DFT results

Compound & Space group & Case & Theory & Result \\
\hline
V$_{2}$Zr$_{2}$Sr$_{2}$O$_{11}$ & R32 & - & r2SCAN & self-trapping energy E$_{ST}$ for electrons 0.82 eV; depth of the electron polaron state below the conduction band minimum 1.97 eV; self-trapping energy E$_{ST}$ of an electron polaron on a metal or metalloid atom 0.82 eV \\
CoSrN & P4$_{2}$/mmc & - & r2SCAN & maximum local magnetic moment 1.43 μ_B; saturation magnetisation μ_0M_s 0.00 T; abs((N_↑ − N_↓)/(N_↑ + N_↓)) at E$_{F}$ 0.00 %; magnetic energy difference ΔE = E$_{other}$ − E$_{FM}$ (lowest-energy other order) -303 meV per magnetic atom \\
Li$_{12}$SiCl$_{16}$ & I-43m & face: (1 0 0) & r2SCAN, with faces that a learned potential relaxed and DFT didn't & E$_{form}$ of a 5 nm particle from MLFF-relaxed slabs not re-relaxed in DFT -1.868 eV atom⁻¹ \\
TaIn$_{3}$S$_{4}$ & I-43m & - & HSE06 & calculated energy gap 2.70 eV \\
MgNb3Ru4 & I4/mmm & - & r2SCAN & ΔE$_{f}$ -0.37 eV atom⁻¹ \\
scheelite HfGeO$_{4}$ & - & - & r2SCAN & calculated direct band gap 5.14 eV \\
Ni$_{4}$RaO$_{8}$ & R-3m & - & r2SCAN+U & ΔE$_{f}$ -1.23 eV atom⁻¹ \\
SrNaP & P-62m & - & HSE06 & calculated energy gap 2.04 eV \\
MoLuO$_{3}$ & Pnma & - & r2SCAN & ρ$_{calc}$ 8.94 g/cm3; energy above the convex hull of competing phases 133 meV atom⁻¹; cohesion energy 6.43 eV atom⁻¹ \\
PtCa$_{3}$O$_{6}$(11-20) surface & R-3 & - & r2SCAN & surface energy per unit area 1.05 J/m2 \\
Mg3Nb6O11 & P-3m1 & - & DD-r2SCANH with spin-orbit coupling & calculated energy gap 1.43 eV \\
TaZr$_{2}$C$_{3}$ & P-3m1 & - & r2SCAN & atomic volume 12.3 A^3/atom \\